{"compound": "Sn3Pb2Si3", "space_group": "P3m1", "system": "+1% biaxial strain in the (10-10) plane", "method": "DFT (PBEsol)", "lowest optical phonon at the zone centre (negative if imaginary) [cm⁻¹]": 28.74}
{"compound": "W6PbGe2P3", "space_group": "Cmm2, orthorhombic", "method": "PET-OMAD-S (machine-learned potential)", "bulk modulus [GPa]": 157}